Calculated properties

HfTiSi (I4/mmm)
functional: PBEsol
bulk modulus: 145 GPa